Computed values

Formula & System & Functional & Remark & Result \\
\hline
adlayer of CH$_{3}$ on Al-terminated D023-ZrAl$_{3}$(110) & lateral cell area: 1.47 nm² & optB88-vdW//rev-vdW-DF2 & not checked against measurements & mean adsorption energy per adsorbate (negative if bound) (0.7 per nm²) -2.19 eV; mean adsorption energy per adsorbate (negative if bound) (2.7 per nm²) -2.17 eV; mean adsorption energy per adsorbate (negative if bound) (4.1 per nm²) -2.13 eV; mean adsorption energy per adsorbate (negative if bound) (8.2 per nm²) -1.97 eV; mean adsorption energy per adsorbate (negative if bound) (9.5 per nm²) -1.89 eV \\
adlayer of tmeda on Al-terminated NiAl(100) & 1.49 nm² cell, tmeda: tetramethylethylenediamine & r2SCAN+rVV10//rev-vdW-DF2 & not checked against measurements & mean adsorption energy per adsorbate (negative if bound) (0.7 per nm²) -1.96 eV; mean adsorption energy per adsorbate (negative if bound) (1.3 per nm²) -1.82 eV; mean adsorption energy per adsorbate (negative if bound) (2.7 per nm²) -1.27 eV \\
adlayer of CH$_{3}$ on Al/Cu-terminated θ-CuAl$_{2}$(101) & lateral cell area: 1.41 nm² & optB88-vdW//rev-vdW-DF2 & not checked against measurements; at best metastable in rev-vdW-DF2 & mean adsorption energy per adsorbate (negative if bound) (8.5 per nm²) -1.91 eV; mean adsorption energy per adsorbate (negative if bound) (9.9 per nm²) -1.79 eV \\
MoO$_{3}$ adlayer on the Mo(111) surface & lateral cell area: 1.2 nm² & r2SCAN+rVV10//rev-vdW-DF2 & not checked against measurements & mean adsorption energy per adsorbate (negative if bound) (0.8 per nm²) -8.36 eV; mean adsorption energy per adsorbate (negative if bound) (1.7 per nm²) -8.34 eV; mean adsorption energy per adsorbate (negative if bound) (2.5 per nm²) -8.25 eV; mean adsorption energy per adsorbate (negative if bound) (3.3 per nm²) -7.93 eV; mean adsorption energy per adsorbate (negative if bound) (4.2 per nm²) -7.49 eV \\
an adlayer of AlCl on Rh(100) & 1.16 nm² cell & rev-vdW-DF2 & not checked against measurements; a forced packing, past saturation & mean adsorption energy per adsorbate (negative if bound) (13.8 per nm²) -2.66 eV \\
Al-terminated Ni$_{2}$Al$_{3}$(10$\bar{1}$1) with an adlayer of CO & lateral cell area: 1.21 nm² & RPBE//rev-vdW-DF2 & not checked against measurements; lies above a mixture of thinner and denser layers in rev-vdW-DF2 & mean adsorption energy per adsorbate (negative if bound) (8.3 per nm²) -0.48 eV \\